| formula | symmetry | functional | mean atoms-in-molecules (AIM) basin volume for Na [Å^3] | mean atoms-in-molecules (AIM) basin volume for Mn [Å^3] | mean atoms-in-molecules (AIM) basin volume for C [Å^3] | mean atoms-in-molecules (AIM) basin volume for O [Å^3] |
|---|---|---|---|---|---|---|
| Na2Mn(CO3)2 | R-3 | r2SCAN+U | 8.3 | 10.0 | 3.1 | 14.6 |